Computed values

With LAK on r2SCAN geometries, we obtain for a Ga atom (bonded to 4 O; 3.73 Å from the defect) at an O vacancy holding one H (charge +1; as H on metal; the missing O was bonded to 1 Ga and 2 Zn; nearest metals Ga at 1.8 Å, Zn at 1.9 Å, Zn at 2.6 Å, Zn at 3.4 Å and Ga at 3.4 Å) in amorphous Ga-Zn oxide (Ga:Zn = 1:2) (remark: such values missed their lab check; a learned potential made the glass; the sign means little, as η is near 1) a C_Q(⁷¹Ga) of -10.1 MHz.
Calculations on HCOOH* → CHOH* + O* on Mo(321) precovered with 5.4 I/nm² (1.11 nm² cell) with harmonic transition-state theory on RPBE//rev-vdW-DF2 (remark: the layer rearranges into a higher form than its reference, and a lower one may exist; the reactant is unbound in this method, so this means little) yield a log10 of the rate constant of the forward reaction in s⁻¹ at 200 °C of 10.4, a log10 of the rate constant of the forward reaction in s⁻¹ at 300 °C of 10.9 and a log10 of the rate constant of the forward reaction in s⁻¹ at 400 °C of 11.2.
With r2SCAN+rVV10 on rescaled r2SCAN geometries, we obtain for the C interstitial in tetragonal tantalum (No. 136) (under 1 bar each of CH4 and H2, if no compound forms) (remark: the same calculation in r2SCAN missed its lab check on heats of solution; beyond the dilute limit, so only a formal value) a log10 of the equilibrium concentration of dissolved C in atoms per host atom at 100 °C of 5.4, a log10 of the equilibrium concentration of dissolved C in atoms per host atom at 400 °C of 5.2 and a log10 of the equilibrium concentration of dissolved C in atoms per host atom at 800 °C of 5.3.
Calculations on a Mn-on-Ga substitution next to a N self-interstitial in wurtzite gallium nitride (No. 186) (in its lowest form at each charge) with DD-r2SCAN (remark: not checked against measurements) yield a (+1/0) thermodynamic transition level above the valence band edge of 1.21 eV, a linear pressure coefficient of ε(+1/0) − E_VBM of 9 meV/GPa and a rate of change with pressure of EC − ET for the (+1/0) level of 28 meV/GPa.
With HISS, we obtain for a Sc-on-Hf substitution next to a missing O atom in m-hafnia (on the O site with 4 Hf neighbours at a mean 2.20 Å, net spin 0 μB at charge -1 and 1 μB at charge -2) (remark: the pair isn't bound at some charges; this method missed its lab check) a (−1/−2) thermodynamic transition level above the valence band edge of 6.33 eV and a (−1/−2) thermodynamic transition level below the conduction band edge of 0.25 eV.
Calculations on Hf on Y's site next to Zr on Y's site in cubic Y2O3 (Ia-3) (charge +1, spin 1/2, on the Y site with 6 O at a mean 2.28 Å and the Y site with 6 O at a mean 2.28 Å, about C1 symmetry, nucleus: O with 1 Hf at 2.09 Å, 1 Zr at 2.21 Å and 2 Y at 2.37 to 2.44 Å, 2.21 Å from the atom with the most spin) with hybrid DFT (HSE06) yield an a_iso(¹⁷O) of -13.2 MHz, a ¹⁷O dipolar hyperfine coupling T (A∥ = a_iso + 2T) of -4.08 MHz, a ¹⁷O quadrupolar coupling constant CQ of 0.85 MHz, a quadrupolar asymmetry parameter ηQ of 0.75, a net spin within the atom's Voronoi cell of 0.074 electrons and a PAW-sphere s spin population of the atom of 0.001 electrons.
With hybrid DFT (HSE06), we obtain for Ga on Al's site next to La on Al's site in alpha-Al2O3 (R-3c) (charge +1, spin 1/2, about C1 symmetry, nucleus: O with 2 Al at 1.89 to 1.94 Å, 1 Ga at 1.94 Å, 1 O at 2.13 Å and 1 La at 2.22 Å, 2.13 Å from the atom with the most spin) an a_iso(¹⁷O) of -68.9 MHz, a ¹⁷O dipolar hyperfine coupling T (A∥ = a_iso + 2T) of -53.9 MHz, a ¹⁷O quadrupolar coupling constant CQ of -4.37 MHz, a quadrupolar asymmetry parameter ηQ of 0.45, a net spin within the atom's Voronoi cell of 0.312 electrons and a PAW-sphere s spin population of the atom of 0.010 electrons.
With rev-vdW-DF2, we obtain for N-terminated ε-TaN(10-11) with one Ta atom 3.3 Å below the surface replaced by Mo a height of Mo relative to the top atomic plane of the clean surface of -3.32 angstrom, a Mo off-centering distance of 0.02 angstrom, a minimum Mo–N interatomic distance of 2.02 angstrom, a minimum Mo–Ta interatomic distance of 2.83 angstrom, a q_Bader(Mo) of 0.78 e and a maximal displacement magnitude among host atoms of 0.03 angstrom.